Computed values

Ti2CoCu in Fm-3m (transition: Curie) was studied in r2SCAN linear response, Monte Carlo, where its Curie temperature by linear response equals 454 K.

Within r2SCAN linear response, Monte Carlo, Fe4CoNi in P-3m1, No. 164 (transition: Curie) is found to have a Curie temperature by linear response of 1973 K.